Within a collision-limit estimate on PBE0-D3(BJ) with Lindemann falloff, the gas-phase reaction IrCl(CO)3 → IrCl(CO)2 + CO (remark: not checked against measurements) is found to have an upper-limit log10 k (k in s⁻¹) at 300 °C with 100 Pa of N2 as bath gas of 2.1. Within r2SCAN, Ca2MgPt2 [Immm] (r2SCAN structure, axes a < b < c) is found to have a ballistic conductance per unit area across the (001) plane of 0.382 ×10¹⁵ S/m², a ballistic conductance per unit area across the (100) plane of 0.523 ×10¹⁵ S/m², a ballistic conductance per unit area across the (010) plane of 0.558 ×10¹⁵ S/m², a ballistic conductance per unit area across the (110) plane of 0.547 ×10¹⁵ S/m², a ballistic conductance per unit area across the (101) plane of 0.524 ×10¹⁵ S/m² and a ballistic conductance per unit area across the (011) plane of 0.527 ×10¹⁵ S/m². Within r2SCAN+rVV10, the reaction Si(nPr)(OMe)3 → C6H15O3Si* + H* (by C-H scission; Si(nPr)(OMe)3 = trimethoxy(propyl)silane) on bare Cu(111) (1.48 nm² cell) is found to have a Bader net atomic charge of the reacting Cu at the saddle point of 0.15 e, a Bader net atomic charge of the reacting C at the saddle point of -0.98 e and a Bader net atomic charge of the reacting H at the saddle point of -0.12 e. Ta-segregated Mo(110)/Ru(0001) coincidence interface (one solute atom per 1.05 nm², matched at 15:16 surface cells, rotated by 24.7°, Ru strained by 3% and 0.9%) was studied in r2SCAN (remark: not checked against measurements; an idealized interface, with no sites tried inside the Ru), where its impurity segregation energy from substitutional solution in bulk molybdenum, energetically most favourable site (negative if bound) equals -0.12 eV. (0001) cleavage with Se replacing Co atoms at the fracture plane in Co (cobalt metal) [P6_3/mmc] (4.78 Se per nm² or 1 per 4 primitive cells of the plane, neutral cell, cut between atomic planes 1.98 Å apart) was studied in PBEsol (remark: not checked against measurements), where its ideal work of separation to form two relaxed surfaces equals 3.57 J/m^2. Within rev-vdW-DF2, cyclo[C(CHC)CHCHCHCH](ads) + O(ads) → cyclo[C(CHC)CCHCHCH](ads) + OH(ads) on Ru(0001) (remark: this method missed its lab check) is found to have an activation energy relative to the separately adsorbed reactants of 1.87 eV. Within HSE06, a hole-induced peroxide defect (self-trapped holes, net charge +2) in amorphous In-Ga-Zn oxide of atomic ratio In:Ga:Zn = 4:2:3 (on atoms within a few Å of an O site at the top of the valence band, originally bonded to In at 2.10 Å, In at 2.11 Å, In at 2.17 Å, Zn at 2.34 Å) (remark: a learned potential made the glass; not checked against measurements, and a related check on crystals missed; a single hole may be bound too weakly; one site in one model) is found to have an effective two-electron correlation energy (U_eff) of -0.47 eV. An In atom (bonded to 6 O at 2.12 to 2.26 Å) in amorphous In-Ga-Zn oxide (In:Ga:Zn = 10:1:1) (defect-free, quenched sample 4) was studied in r2SCAN (remark: such values missed their lab check, which had only other elements; a learned potential made the glass), where its ¹¹⁵In nuclear quadrupole coupling constant (C_Q) equals -114 MHz and its η (EFG) equals 0.76. An iron–vacancy defect pair (Fe_{La}–Va_{La}) in hexagonal lanthanum(III) oxide (in the lowest form on its migration path) was studied in HSE06 (remark: a rival form or path lies close; the supercell may bias an open shell's anisotropy; not checked against measurements), where its lowest principal value of the defect elastic dipole, q = -3, Fermi energy at the valence-band maximum (expansion positive) equals -3.8 eV, its middle principal elastic dipole moment at charge -3, Fermi level at VBM (sign convention: positive expands the crystal) equals 0.5 eV and its P_1 in the -3 charge state for E_F = E_v (elastic dipole principal values ordered P_1 ≥ P_2 ≥ P_3, positive for dilatation of the crystal) equals 3.4 eV. Within transition-state theory on r2SCAN+rVV10, the reaction Si-OH + HCl → Si-Cl + H2O of one molecule with one Si-OH bond in amorphous SiO2 with one OH group to six Si (modelled as Si36O75H6) (at one 1.62 Å bond picked for a low product, with the attacked Si bonded to 4 O, and the leaving O to 1 H and 1 Si at an angle of 124° to the bond) (remark: not checked against measurements; the glass is a bond-switching model; no tunnelling or back reaction) is found to have a log₁₀ A (pre-exponential factor A in s⁻¹, with zero-point correction, 25 °C) of 11.3, an intrinsic rate constant at 400 °C with the molecule in place at the bond (log10 of the value in s⁻¹) of 3.9, a base-10 logarithm of the per-bond reaction rate in s⁻¹ under equilibrium with the gas phase (p = 1 bar, T = 400 °C) of -1.7, a log₁₀ A (pre-exponential factor A in s⁻¹, with zero-point correction, 400 °C) of 11.8, an intrinsic rate constant at 900 °C with the molecule in place at the bond (log10 of the value in s⁻¹) of 7.4 and a base-10 logarithm of the per-bond reaction rate in s⁻¹ under equilibrium with the gas phase (p = 1 bar, T = 900 °C) of 1.2. MoCl5 adsorbed on a full inhibitor layer of pyrrole (bound by pyrrole → C4H4N* + ½ H2; 4.7 per nm²) on bare W(110) (1.48 nm² cell) was studied in r2SCAN+rVV10 (remark: the adsorbed precursor is ionized, so this holds only at about one per cell), where its smallest separation between an Cl atom of the molecule and an H atom of an inhibitor equals 2.33 Å, its Mo height of the precursor above the pristine layer's top heavy atom equals 0.8 Å and its Bader net charge of the adsorbate equals -0.93 e. C segregated at the Σ3 (111)[1-10] symmetric tilt grain boundary in fcc Rh (one solute atom per 0.75 nm²) was studied in PBEsol (remark: the same calculation in r2SCAN missed its lab check), where its E_seg at the most stable segregation site, relative to an interstitial site in bulk Rh (negative if bound) equals 0.00 eV. Within optB88-vdW//r2SCAN+rVV10, RuO4 adsorbed on non-crystalline RuO2 skin on Ru(0001) carrying 3.8 OH groups per nm² (native oxide of ruthenium, modelled) (1.57 nm² cell) (remark: not checked against measurements; a structure isn't fully relaxed; includes a rearrangement of the surface; its electronic state is in doubt; one patch of a glass that a learned potential made) is found to have an E_ads of the molecule (negative = bound) of -1.82 eV. Within transition-state theory on rev-vdW-DF2//r2SCAN+rVV10, the reaction SiMe3(NMe2) → C5H14NSi* + H* (by C-H scission; SiMe3(NMe2) = (dimethylamino)trimethylsilane) on clean CoSi2(111) whose top three atomic planes are Si, Co and Si, in that order (1.10 nm² cell, gas at 10 Pa) (remark: this method missed its lab check on sticking probabilities) is found to have an Arrhenius activation energy of the reaction from the adsorbed state at 250 °C of 0.52 eV, a log10 k_fwd (k_fwd in s⁻¹, adsorbed reactant) at 250 °C of 9.9, a log10(k_rev/s⁻¹) at 250 °C of 8.7 and a lg of the reactive collision probability at the surface at 250 °C of -1.6. Re on Hf's site in monoclinic HfO2 [P21/c] (net spin 1 μB at charge -2 and 0 μB at charge -3, in a metastable form at charge -2) was studied in r2SCAN (remark: one charge is never the lowest (negative U); such energies were too low in their lab check), where its Franck-Condon photoionization energy for electron release from charge -3 equals 1.37 eV. Nitrogen on the oxygen site (N_{O}) in wurtzite zinc(II) oxide (charge -1, no free-carrier scattering, 1e20 defects/cm³) was studied in r2SCAN + T-matrix and Boltzmann transport (remark: this method missed its lab check on dopants that give free carriers; the defect's scattering is probably a little low; the longest shear waves are probably too slow), where its average rate of phonon scattering by defects at 0.5 THz from bond-stiffness changes alone equals 0.0044 ns⁻¹ and its average rate of phonon scattering by defects at 1 THz from bond-stiffness changes alone equals 0.072 ns⁻¹.